Within r2SCAN+U, rhombohedral BiMgFe2O6 [R3, rhombohedral] is found to have a logarithmic derivative of the magnetic moment with respect to volume of 0.16 and an incompressibility K of 158 GPa.